We ran r2SCAN on tantalum at the zirconium position in W4NbZr in #216 (on 1 of 4 sublattice sites) and found that its a is 7.532 angstrom, its ⟨d⟩ from the doped site to its 16 NNs is 3.146 angstrom and its ΔV_atom/V_atom is -0.811 %.